{"formula": "bare Ru(0001) surface", "case": "reaction Ru(tmm)(CO)3 → C7H5O3Ru* + H* (by C-H scission; Ru(tmm)(CO)3 = tricarbonyl(trimethylenemethane)ruthenium) at a full inhibitor layer of hexafluoroacetylacetone (enol) (bound by Hhfac → C5HO2F6* + ½ H2; 2.5 per nm²), simulation cell cross-section 1.57 nm²", "xc": "r2SCAN+rVV10", "remark": "the inhibitors move aside, over an unknown barrier", "Bader charge of the reacting Ru atom at the transition state [e]": 0.12, "Bader charge of the reacting C atom at the transition state [e]": -0.37, "Bader charge of the reacting H atom at the transition state [e]": -0.01}